Crystal & System & Functional & Remark & Breaking Nb-Cl bond distance at the TS [Å] & Bader charge on the adsorbate in the transition state (net) [e] & ZPVE correction to the forward barrier height [eV] \\
\hline
the reaction NbCl5* → NbCl4* + Cl* on Si-terminated NbSi2(10-12) precovered with 3.3 N(CH3)2 per nm² & 1.53 nm² cell & rev-vdW-DF2 & the saddle has no imaginary mode on a rigid slab; the surface itself rearranges; the layer rearranges into a higher form than its reference, and a lower one may exist; the search may have missed a lower arrangement of the layer & 3.60 & -1.65 & -0.01 \\